Computed values

## LaYV₂O₈ (space group I-4m2, no. 119)
HSE06 results
effective mass of electrons: 1.09 m_0

## Ca₄Zr₃O₁₀ (space group I4/mmm, no. 139)
r²SCAN+rVV10 results
effective mass of electrons: 0.55 m_0

## PdPt₃Ag₂S₆ (space group C2/m, no. 12)
LMBJ results
remark: doubtful
effective mass of electrons: 0.36 m_0

## CsGaTe₂ (space group P-1, no. 2)
WC results
effective mass of electrons: 0.52 m_0

## RbAuTeSe₂ (space group C2/c, no. 15)
PBEsol results
effective mass of electrons: 0.28 m_0

## thallium tungstate (space group I-42m, no. 121)
rMGGAC results
effective mass of electrons: 0.61 m_0

## Ga₄TeSe₂S (space group Pm, no. 6)
EV93 results
effective mass of electrons: 0.27 m_0

## YNbO4 (space group P2/c)
LDA results
effective mass of electrons: 1.81 m_0

## BaGe₂I₆ (space group R-3m, no. 166)
rVV10 results
effective mass of electrons: 0.32 m_0

## PbCdSnS₃ (space group P3m1, no. 156)
N12 results
remark: doubtful
effective mass of electrons: 0.27 m_0

## Rb2TlKH4 (space group Cmmm)
BEEF-vdW results
effective mass of electrons: 0.60 m_0

## KNaPb₂Br₆ (space group R3, no. 146)
optB88-vdW results
remark: doubtful
effective mass of electrons: 0.65 m_0

## AlIn₃O₄Cl₄ (space group Fmm2, no. 42)
LDA results
effective mass of electrons: 0.33 m_0

## Te₃SeO₁₂ (space group P2, no. 3)
r2SCAN results
effective mass of electrons: 0.44 m_0

## Zn₄S₂SeTe (space group P-4m2, no. 115)
HSE06 results
effective mass of electrons: 0.17 m_0

## MgSc₂HfO₆ (space group R3, no. 146)
LDA results
effective mass of electrons: 2.10 m_0

## BeZn₃S₄ (space group I-42m, no. 121)
PBEsol+D3 results
effective mass of electrons: 0.21 m_0

## ZnSb2S (space group R3m)
rVV10 results
remark: doubtful: the gap is so narrow that the bands may be inverted
effective mass of electrons: 0.05 m_0

## YK2BiSeS3 (space group Pm)
HLE17 results
effective mass of electrons: 0.53 m_0

## ScAl₄N₅ (space group I-4m2, no. 119)
r2SCAN results
effective mass of electrons: 0.50 m_0

## LiScNiPb (space group F-43m)
r2SCAN results
effective mass of electrons: 1.07 m_0

## LaIrH6 (space group R-3m)
PBEsol results
effective mass of electrons: 0.57 m_0

## ZrHf₂O₆ (space group Cm, no. 8)
r2SCAN results
remark: doubtful
effective mass of electrons: 2.36 m_0

## Fr₂Na₃I₂Cl₃ (space group Cm, no. 8)
r2SCAN results
effective mass of electrons: 0.35 m_0